Simulation summary

* H2Cd2O3 (P-3m1), sheet, 2 layers: MGGAC electron affinity 2.52 eV
* ordered In₀.₈Ga₀.₂P (I-4m2), (100) slab, 6.1 Å film: r2SCAN+D3(BJ) electron affinity 4.64 eV